Within r²SCAN, Ti6Ga2O (Fm-3m) is found to have a shear modulus of 60.4 GPa, a Young's modulus of elasticity of 159 GPa, a Poisson's coefficient ν of 0.32, a mass density of 5.55 g/cm3, a bulk modulus of elasticity of 146 GPa and a universal anisotropy of 2.2.
Ba3P2O2S6 (P-3m1) was studied in r2SCAN+rVV10, where its shear modulus equals 14.8 GPa, its Young's modulus of elasticity equals 39.3 GPa, its Poisson's coefficient ν equals 0.33, its mass density equals 3.69 g/cm3, its bulk modulus of elasticity equals 36.3 GPa and its universal anisotropy equals 2.3.
Within r²SCAN, theta-Ni2Si (P63/mmc) is found to have a shear modulus of 67.9 GPa, a Young's modulus of elasticity of 185 GPa, a Poisson's coefficient ν of 0.36, a mass density of 7.56 g/cm3, a bulk modulus of elasticity of 226 GPa and a universal anisotropy of 0.77. When it is measured, the density is 7.88 g/cm³ (θ, hexagonal, X-ray). When Ni2Si (Pbnm, Pnma) is measured, the bulk modulus is 147 GPa (third-order Birch-Murnaghan fit to 75 GPa, X-ray diffraction). When Ni2Si (Pnma) is measured, the Young's modulus is 160.88 GPa.
Within r2SCAN+U, LiFe(HPO3)2 (I-42d) is found to have a shear modulus of 28.0 GPa, a Young's modulus of elasticity of 71.1 GPa, a Poisson's coefficient ν of 0.27, a mass density of 2.64 g/cm3, a bulk modulus of elasticity of 49.7 GPa and a universal anisotropy of 1.7.
TaNbSn (I4mm) was studied in r²SCAN, where its shear modulus equals 88.6 GPa, its Young's modulus of elasticity equals 226 GPa, its Poisson's coefficient ν equals 0.28, its mass density equals 11.4 g/cm3, its bulk modulus of elasticity equals 170 GPa and its universal anisotropy equals 0.22.
Within r²SCAN, Ba2SiS8O28 (P21/c) is found to have a shear modulus of 9.8 GPa, a Young's modulus of elasticity of 25.1 GPa, a Poisson's coefficient ν of 0.28, a mass density of 2.70 g/cm3, a bulk modulus of elasticity of 18.6 GPa and a universal anisotropy of 0.29.
SrMnFeAs2 (I-4m2) was studied in r²SCAN, where its shear modulus equals 27.3 GPa, its Young's modulus of elasticity equals 70.5 GPa, its Poisson's coefficient ν equals 0.29, its mass density equals 5.56 g/cm3, its bulk modulus of elasticity equals 56.2 GPa and its universal anisotropy equals 0.54.
Mg8AgZn2 (Immm) was studied in r²SCAN, where its shear modulus equals 24.0 GPa, its Young's modulus of elasticity equals 61.9 GPa, its Poisson's coefficient ν equals 0.29, its mass density equals 3.29 g/cm3, its bulk modulus of elasticity equals 48.8 GPa and its universal anisotropy equals 3.8.